DFT results

PBEsol+DMFT at 600 K with a fixed double counting, paramagnetic run on cubic titanium nickel carbide Ti4Ni2C [#227], double counting: fixed, bands: pbesol, kelvin: 600 finished: paramagnet's gap by DMFT = 0.0 eV, mass enhancement by DMFT = 1.24, electronic heat capacity coefficient γ by DMFT, per formula unit = 20.8 mJ/(mol K²), paramagnet's largest lasting local moment along one axis by DMFT = 0.17 μB, largest instantaneous local moment along one axis by DMFT = 1.66 μB
PBEsol+DMFT at 600 K with a fixed double counting, paramagnetic run on orthorhombic Co3Ga2Sn2 intermetallic [#71] finished: paramagnet's gap by DMFT = 0.0 eV, mass enhancement by DMFT = 1.56, electronic heat capacity coefficient γ by DMFT, per formula unit = 22.3 mJ/(mol K²), instantaneous local moment by DMFT = 1.375 μB, lasting local moment by DMFT = 0.29 μB
r2SCAN+DMFT at 600 K with no U on the anions, paramagnetic run on Mg3NiO4 [Pm-3m], double counting: following, bands: r2scan, kelvin: 600 finished: paramagnet's gap by DMFT = 3.5 eV, paramagnet's largest lasting local moment along one axis by DMFT = 1.82 μB, largest instantaneous local moment along one axis by DMFT = 1.87 μB
PBEsol+DMFT at 600 K with J = 0.1 eV, paramagnetic run on Cs2V4O9 [I-42d], j: 0.1, double counting: following, bands: pbesol, kelvin: 600 finished: paramagnet's gap by DMFT = 0.0 eV, paramagnet's largest lasting local moment along one axis by DMFT = 0.84 μB, largest instantaneous local moment along one axis by DMFT = 1.50 μB
PBEsol+DMFT at 600 K with a fixed double counting, paramagnetic run on hexagonal manganese nitride Mn3N [#182] finished: paramagnet's gap by DMFT = 0.0 eV, largest instantaneous local moment along one axis by DMFT = 3.50 μB, paramagnet's largest lasting local moment along one axis by DMFT = 3.20 μB
PBEsol+DMFT at 600 K, paramagnetic run on orthorhombic CaFeO3, double counting: following, kelvin: 600 finished: paramagnet's gap by DMFT = 0.4 eV, paramagnet's largest lasting local moment along one axis by DMFT = 4.21 μB, largest instantaneous local moment along one axis by DMFT = 4.30 μB
r2SCAN+DMFT at 600 K with a fixed double counting, paramagnetic run on monoclinic MgCoGa2 intermetallic [#14] finished: paramagnet's gap by DMFT = 0.0 eV, mass enhancement by DMFT = 1.24, electronic heat capacity coefficient γ by DMFT, per formula unit = 1.7 mJ/(mol K²), largest instantaneous local moment along one axis by DMFT = 1.34 μB, paramagnet's largest lasting local moment along one axis by DMFT = 0.10 μB
PBEsol+DMFT at 600 K with a fixed double counting, paramagnetic run on Li2La2Co15 [R-3m] finished: paramagnet's gap by DMFT = 0.0 eV, mass enhancement by DMFT = 2.25, electronic heat capacity coefficient γ by DMFT, per formula unit = 329.9 mJ/(mol K²), largest instantaneous local moment along one axis by DMFT = 1.61 μB, paramagnet's largest lasting local moment along one axis by DMFT = 0.78 μB